Computed values

When H interstitial in amorphous In-Ga-Zn-O (In:Ga:Zn = 10:1:1) (177-atom sample no. 2, Fermi level at the conduction band minimum, against ½H2) is calculated with HSE06 (remark: a learned potential made the glass; the activation energy is too high, to judge by measurements), the sum of the lowest formation energy and the long-range migration barrier, charge +1 is -0.29 eV.
When interstitial hydrogen in amorphous indium zinc oxide (In:Zn = 1:2) (mean over samples, Fermi level at the conduction band minimum, against ½H2) is calculated with r2SCAN (remark: a learned potential made the glass; the activation energy is too high, to judge by measurements), the sum of the lowest formation energy and the long-range migration barrier, charge +1 is -0.22 eV.
We ran DD-PBE0 on interstitial hydrogen in amorphous indium magnesium oxide (In:Mg = 5:1) (145-atom sample no. 4, Fermi level at the conduction band minimum, against ½H2) (remark: a learned potential made the glass; the activation energy is too high, to judge by measurements on In-Ga-Zn oxides) and found that its sum of the lowest formation energy and the long-range migration barrier, charge +1 is 0.25 eV.
We ran DD-PBE0 on H interstitial in amorphous In-Si-Zn-O (In:Si:Zn = 3:1:2) (145-atom sample no. 5, Fermi level at the conduction band minimum, against ½H2) (remark: a learned potential made the glass; the activation energy is too high, to judge by measurements on In-Ga-Zn oxides) and found that its sum of the lowest formation energy and the long-range migration barrier, charge +1 is 0.57 eV.
We ran HSE06 on interstitial hydrogen in amorphous indium gallium oxide (In:Ga = 1:1) (180-atom sample no. 1, Fermi level at the conduction band minimum, against ½H2) (remark: a learned potential made the glass; the activation energy is too high, to judge by measurements) and found that its sum of the lowest formation energy and the long-range migration barrier, charge +1 is 0.13 eV.